Computed values

Task: estimate the r²SCAN result for Ba3SiO5 (I4/mcm, No. 140).
Answer: lattice thermal conductivity along the most conductive direction at 300 K (BTE, r2SCAN) 1.47 W/m-K